Calculations on Li2TaAsO6 (R-3, #148) with DFT-PBE yield a formation energy of -2.06 eV atom⁻¹. Calculations on CoCu (Pm-3m, #221) with SevenNet-l3i5 (machine-learned potential) yield a formation energy of 0.24 eV atom⁻¹. Calculations on ordered Mg0.2Zn0.8O (R3m, #160) with DFT-PBE yield a formation energy of -1.69 eV atom⁻¹. With MACE-MPA-0 (machine-learned potential), we obtain for ScPb2AsO6 (Fm-3m, #225) a formation energy of -1.91 eV atom⁻¹. Calculations on YTlO3 (R32, #155) with AM05 yield a formation energy of -2.04 eV atom⁻¹. With PET-MAD-S 1.6 (machine-learned potential), we obtain for ordered Ta0.25Nb0.75Sb (Pmm2, #25) a formation energy of -0.14 eV atom⁻¹. Calculations on ScInAlN3 (I4mm, #107) with PET-OMat-S (machine-learned potential) yield a formation energy of -0.83 eV atom⁻¹. With DFT-PBE, we obtain for Ta2Ru3Co3 (Pmmm, #47) a formation energy of -0.20 eV atom⁻¹.